Calculated properties

We ran RPBE on r2SCAN geometries on vacancy-mediated migration of Ag in titanium diboride (P6/mmm) (on the Ti sublattice, in a pair with one Ti vacancy) (remark: not checked against measurements; may not be converged with the cell's size) and found that its solute-vacancy binding energy (positive if they attract) is 0.15 eV. We ran PBE0-D3(BJ)//ωB97X-D3(BJ) on the gas-phase dissociation i-Si4H10 → SiH(SiH3)2 + SiH3 (remark: not checked against measurements) and found that its bond dissociation energy at 0 K is 3.08 eV. When a Si atom (bonded to 3 C and Cl) of intact adsorbed SiMe3Cl on amorphous HfO2 surface at a coverage of 6.7 OH per nm² (θ = 0.84 nm⁻²) is calculated with PBEsol ΔSCF on r2SCAN+rVV10 geometries (remark: its lab check passed, but had no case like this; one small patch, and a learned potential made the glass), the core-level Si 2p3/2 binding energy (from the vacuum level of the adsorbate-free surface, calibrated to one measured line) is 106.12 eV. When Si–Si bond rupture in aqueous medium with HF as the etching species (silicon represented by the cluster Si(SiH3)2(OH)–SiH3) (1 M etchant, 4 more waters treated explicitly, associative channel) is calculated with PBE0-D3(BJ)/SMD//B3LYP-D4 (remark: this method missed its lab check; the change with temperature is unreliable), the log10 of the Eyring rate per bond in s⁻¹ (80 °C, 1 mol/L of etchant) is -2.7. We ran HSE06 on r2SCAN geometries on the single Shockley stacking fault (2,4) on (0001) in silicon carbide (P6_3mc) (6H, Zhdanov sequence towards the Si face, periodic images of the fault 45 Å apart) and found that its calculated band gap narrowing is 0.173 eV, its valence band edge relative to the perfect crystal's is 0.011 eV, its conduction band edge relative to the perfect crystal's is -0.162 eV and its calculated band gap without the fault is 2.913 eV. We ran rev-vdW-DF2 on SiH2Cl2 on an otherwise clean Cu(100) surface (not dissociated, surface concentration 0.99E14 cm-2) (remark: the same calculation in r2SCAN+rVV10 missed its lab check; at best metastable, as a reacted form is lower in r2SCAN+rVV10) and found that its adsorption energy (negative if bound) is -0.59 eV. We ran optB88-vdW//rev-vdW-DF2 on an adlayer of SiCl on Ni(111) (0.85 nm² cell) (remark: not checked against measurements; at best metastable in rev-vdW-DF2; a forced packing, past saturation) and found that its mean formation energy per adsorbate (13.0 per nm², against SiH4(g), HCl(g) and H2(g)) is -0.87 eV. We ran r2SCAN+rVV10 on a surface Al atom (bonded to 6 Ru and 2 Al, and to F of the adsorbate; level with the adsorbate-free surface's top heavy atom; one of 2 alike) beside reacted NF3 (split into N (on Al and Ru) and 3 × F (on Al and Ru)) on clean RuAl(110) surface (θ = 1.00 nm⁻²) (remark: other products may be lower) and found that its shortest bond length Al-Ru is 2.52 Å, its longest bond length Al-Ru is 2.73 Å, its shortest bond length Al-Al is 2.90 Å, its longest bond length Al-Al is 2.97 Å and its bond length Al-F (to the adsorbate) is 1.75 Å. When the aqueous equilibrium [CeCl(H2O)7]³⁺ + Cl⁻ ⇌ [CeCl2(H2O)6]²⁺ + H2O is calculated with ωB97M-V/C-PCM//B3LYP-D4 with no outer waters (remark: the same calculation in ωB97M-V/SMD missed its lab check), the log10 of the binding constant at 25 °C is 14.0. We ran LC-ωPBE-D3(BJ)/SMD//B3LYP-D4 with no outer waters on the aqueous conversion of [PbF(OH)(H2O)2] (seesaw, singlet) to [PbF(OH)] (bent, singlet) (balancing H2O in the liquid state) (remark: not checked against measurements) and found that its standard Gibbs energy change at 25 °C is -5.7 kJ/mol. We ran r2SCAN + T-matrix and Boltzmann transport on a vacancy on Ge's site in rutile germanium dioxide (P4_2/mnm) (charge state -4, free-carrier scattering neglected, defect concentration 1 × 10²⁰ cm⁻³) (remark: this method missed its lab check on dopants that give free carriers; the defect's scattering is probably a little low; the change in the bonds probably reaches beyond the atoms calculated; a lower structure may have been missed; this charge state may not be the stable one) and found that its mean phonon-defect scattering rate (1.5 THz) is 1.5 ns⁻¹, its mean phonon-defect scattering rate (2 THz) is 4.3 ns⁻¹, its mean phonon-defect scattering rate (3 THz) is 23 ns⁻¹, its mean phonon-defect scattering rate (4 THz) is 110 ns⁻¹, its mean phonon-defect scattering rate (6 THz) is 180 ns⁻¹ and its mean phonon-defect scattering rate (8 THz) is 220 ns⁻¹. We ran r2SCAN-D4//PBE0-D3(BJ) on the gas-phase reaction SnMe(NMe2)3 + H2O → SnMe(NMe2)2(OH) + HNMe2 (remark: not checked against measurements) and found that its reaction enthalpy at 298 K is -32.4 kJ/mol.